Calculated properties

* near-interface W_In after H addition in a stack of amorphous Al₂O₃ on (001)-oriented bixbyite In₂O₃, distance to interface 1: 6.6 Å, bixbyite In₂O₃ side: HSE06 (remark: one site in one model; one charge is only metastable; the passivant doesn't stay bonded at the defect; this method missed its lab check) +3/+2 ionization level above the VBM of bixbyite In₂O₃ 3.30 eV, +3/+1 ionization level above the VBM of bixbyite In₂O₃ 3.11 eV, +2/+1 ionization level above the VBM of bixbyite In₂O₃ 2.91 eV